Calculated properties

crystal  space group  system  method  remark  ⁸⁹Y Fermi contact coupling a_iso [MHz]  anisotropic ⁸⁹Y hyperfine parameter b (A∥ = a + 2b) [MHz]
cubic Y2O3  Ia-3  vacancy of O next to a vacancy of O, charge -1, spin 1/2, about C2 symmetry, nucleus: Y with 5 O at 2.28 to 2.31 Å, 3.96 Å from the atom with the most spin, mean of 2 alike  PBEsol on HSE06 geometries  hardly checked against measurements for such a metal; the orbital term is left out, and may be large; the isotropic part lacks core polarization  -38.3  -2.06